Simulation summary

| compound | system | theory | remark | result |
|---|---|---|---|---|
| (110)-oriented silicon in which every top surface atom carries one H atom | etch step (*Si)(*SiH)2SiH + H2O(g) + NH3(g) → (*Si)(*SiH)2Si(OH) + H2(g) + NH3(g) (H2O replacing H, with NH3 as the proton's relay), computational cell spanning 1.25 nm² in the surface plane | r2SCAN+rVV10 | - | change in zero-point energy from the adsorbed reactant to the transition state 0.02 eV; ZPE(TS) − ZPE(separated reactants) 0.16 eV; ZPVE correction to ΔE_coads of the two molecules in the pre-reaction state 0.13 eV; ZPE contribution to the overall reaction energy (reactants and products both separated) -0.14 eV |
| amorphous SiO2 with 4.1 × 10¹⁴ OH groups/cm² | reaction O-H* + O-SnMe(NMe2)2* → (O)2SnMe(NMe2)* + HNMe2 (later ligand exchange; following O-H* + SnMe(NMe2)3 → O-SnMe(NMe2)2* + HNMe2; the grafted Sn is bonded to one O of the surface), calculated in a cell of 1.45 square nanometers | r2SCAN+rVV10 | one patch of a glass that a learned potential made | zero-point vibrational energy correction to the activation barrier -0.07 eV; zero-point energy correction to ΔE, products separated 0.00 eV |